Calculations on Sc3Al5O12 (Ia-3d) with r2SCAN yield a mean on site force constant (Sc) of 198 N/m, a mean on site force constant (Al) of 424 N/m and a mean on site force constant (O) of 272 N/m.
With r2SCAN+rVV10, we obtain for AsLaSeZn (R-3m) a highest phonon frequency of 219 cm-1, a highest longitudinal phonon frequency at gamma of 219 cm-1, a mean phonon frequency of 127 cm-1, a Debye temperature of the mean phonon frequency of 245 K, a widest phonon gap of 25 cm-1 and a zero point energy of 23.7 meV/atom.
Calculations on electrons as charge carriers in scheelite-type AgIO4 with HSE06 with spin–orbit coupling yield a Seebeck coefficient at 300 K (doping 1e+18 per cm³) of -372 μV/K, a Seebeck coefficient at 300 K (doping 1e+19 per cm³) of -184 μV/K and a Seebeck coefficient at 300 K (doping 1e+20 per cm³) of -54 μV/K.
With r2SCAN, we obtain for Mo2O7Zn (P21) a refractive indices for light polarised (along b) of 1.724, a refractive indices for light polarised (at θ = 77° from z and φ = 180° from x) of 1.751 and a refractive indices for light polarised (at θ = 13° from z and φ = 0° from x) of 1.828.